Calculated properties

We ran a photovoltaic cell's simulation (drift-diffusion, with HSE06's gap and AMSET on r2SCAN's bands) on trigonal Er2O2S (erbium oxysulfide) in P-3m1 and found that its PCE under a 450 nm laser is 0.00 %. We ran DFT-r2SCAN on MnFeP2 in P21/m and found that its cell volume per atom is 11.8 Å³/atom.